| formula | space group | system | method | remark | result |
|---|---|---|---|---|---|
| rubidium azide | No. 123 | - | r2SCAN | - | atomic volume 19 A^3/atom |
| PbBi2ZrO6 | R3 | - | MACE-MPA-0 (machine-learned potential) | without LO-TO splitting | highest-frequency Γ mode without LO–TO splitting 551 cm⁻¹ |
| Zn2GeTe4 | No. 121 | [100] axis strained by +1.5%, remaining dimensions unchanged | MACE-MPA-0+D3(BJ) (machine-learned potential) | - | lowest Γ-point phonon frequency excluding acoustic modes (imaginary reported as negative) 51.18 cm⁻¹ |
| TiNb2Mo3 | No. 65 | - | r2SCAN | - | atomic volume 16 A^3/atom |
| Sr2CoZnO2Se2 | No. 156 | uniaxial strain ∥ [11-20]: -0.5% | HSE06 | not the ground state | lowest Γ-point phonon frequency excluding acoustic modes (imaginary reported as negative) 53.51 cm⁻¹ |
| La2YAlO6 | No. 148 | - | HSE06+BSE | doubtful | ground-state direct-exciton binding energy 0.587 eV; excitation energy of the lowest-lying bright excitonic state 5.615 eV; index of refraction n at a wavelength of 589 nm accounting for electron-hole attraction 2.125 |
| TaW3 | No. 71 | - | r2SCAN | - | ΔEf -0.1 eV/atom |
| HfZrInAl | No. 99 | - | PET-OMat-S (machine-learned potential) | - | atomic volume 21 A^3/atom |
| CdZn4SSe4 | No. 160 | - | AM05 | - | atomic volume 24 A^3/atom |
| RbK3Tl2I6 | C2 | - | r2SCAN | - | calculated band gap 3.8 eV |
| LiYRhSb | No. 216 | fixed LiScRhSb cell | r2SCAN | - | calculated lowest direct bandgap 1.453 eV |
| SiO2 | P21/c | -1.5% biaxial strain in the (100) plane | r2SCAN | - | energy relative to the unstrained structure 0.156 meV per atom |
| Hg4ZnSeTe4 | No. 160 | - | Stillinger-Weber (force field) | - | elastic modulus C44 13.77 GPa; polycrystalline Poisson's ratio ν (Hill average) 0.344; longitudinal wave velocity of the polycrystalline aggregate 2.969 km s⁻¹; transverse sound velocity vt of the polycrystalline aggregate 1.448 km s⁻¹; θD from the mean sound velocity 153.4 K |
| Mo2WMn6Pt3 | No. 12 | - | PBEsol | - | mean density of states in a window of roughly ±0.4 eV centred on EF 0.900 states/eV per atom; spin polarization around the Fermi energy -22.95 %; G_Hill 149.1 GPa; Hill-averaged Young's modulus 378.2 GPa; highest zone-center phonon frequency of the computed cell 267.6 cm⁻¹; largest local magnetic moment (spin contribution) 1.177 μ_B |
| carbon dioxide | No. 136 | at 4 GPa | r2SCANh | - | calculated band gap 8.2 eV |
| HfPdAgSn | No. 216 | - | HSE06 | - | ΔEf -0.4 eV/atom |